Computed values

Sc4Mn4Si3Ge (Pm); HSE06 hybrid DFT; net magnetization 1.29 μB/atom
tetragonal FeBiO₄ (I4₁md, #109), (110) facet, d_slab = 9.7 Å; r2SCAN meta-GGA; net magnetization 0.50 μB/atom
trigonal Ti₃Pd₄In₂ (P3̄m1, #164); HSE06 hybrid DFT; net magnetization 0.27 μB/atom
orthorhombic Ru₂Co₃ (Immm, #71), (001) facet, d_slab = 12.6 Å; r2SCAN meta-GGA; net magnetization 1.56 μB/atom
Fe2Co5Ni2Si (P4/mmm), (110) surface, 3.5 Å film; DFT (PBEsol); net magnetization 1.39 μB/atom
tetragonal FeCo₅Zn₂ (I4/mmm, #139), (100) facet, d_slab = 9.8 Å; DFT (PBEsol); net magnetization 1.23 μB/atom
rhombohedral Pu₂Zn₃Ga (R3̄m, #166); DFT (PBEsol); net magnetization 1.79 μB/atom
orthorhombic CoSi (Pnma, #62); PBEsol+SOC; net magnetization 0.09 μB/atom
tetragonal Co₃Pt₂Al (P4/mmm, #123), (110) facet, d_slab = 7.6 Å; BLYP; net magnetization 0.87 μB/atom
monoclinic LiTiSi₂O₆ (C2/c, #15), (001) facet, d_slab = 5.0 Å; HSE12; net magnetization 0.10 μB/atom
tetragonal Cr₃B₂ (P4/mbm, #127), (101) facet, d_slab = 6.3 Å; r2SCAN meta-GGA (remark: doubtful); net magnetization 0.17 μB/atom
tetragonal CoPtNi₂ (I4/mmm, #139), (100) facet, d_slab = 5.4 Å; DFT (PBEsol); net magnetization 0.94 μB/atom
tetragonal LaCoNiAs₂ (I4̄m2, #119), (100) facet, d_slab = 4.1 Å; DFT (PBEsol); net magnetization 0.00 μB/atom
orthorhombic Sc₃Mn₂IrSn₃ (Amm2, #38); DFT (PBEsol); net magnetization 0.68 μB/atom
rhombohedral CoCu₆Al (R3̄m, #166); HISS; net magnetization 0.24 μB/atom
trigonal RhCo₂Ni (P3m1, #156), (112̄0) facet, d_slab = 5.1 Å; DFT (PBEsol); net magnetization 1.33 μB/atom